First-principles data

We ran DFT-r2SCAN on Mg₃PdIn₃Ge₂ [P6̄2m] and found that its Im ε_inter at ħω = 3 eV is 21 and its Im ε_inter at ħω = 5 eV is 5.2.
When Ca₂Pt [P6̄2m] is calculated with DFT-r2SCAN, the Im ε_inter at ħω = 3 eV is 5.4 and the Im ε_inter at ħω = 5 eV is 5.9.
When CaSc₂Ag₃ [P4/mmm] is calculated with DFT-r2SCAN, the Im ε_inter at ħω = 0.5 eV is 68, the Im ε_inter at ħω = 0.75 eV is 27, the Im ε_inter at ħω = 1 eV is 12, the Im ε_inter at ħω = 1.25 eV is 9.8, the Im ε_inter at ħω = 1.5 eV is 8.1 and the Im ε_inter at ħω = 2 eV is 6.7.
We ran DFT-r2SCAN on BaRuIrP₂ [I4̄m2] and found that its Im ε_inter at ħω = 0.5 eV is 8.4, its Im ε_inter at ħω = 0.75 eV is 4.8, its Im ε_inter at ħω = 1 eV is 4.5, its Im ε_inter at ħω = 1.25 eV is 9.7, its Im ε_inter at ħω = 1.5 eV is 12 and its Im ε_inter at ħω = 2 eV is 16.